[r2SCAN+U+rVV10] VPbCa2Cl8 [P2/m, No. 10]: hole mass (along c) = 39 m_e